Calculated properties

formula & case & method & remark & shortest bond from adsorbate S to surface W [Å] \\
\hline
H$_2$S adsorbate on the W-terminated face of bare WC(0001) & coverage 1.14 per nm², intact & RPBE & at best metastable, as a reacted form is lower in r2SCAN+rVV10 & 2.49 \\
EtSH adsorbed on bare monoclinic WO3(001) & coverage 0.92 per nm², intact & r²SCAN+rVV10 & - & 2.80 \\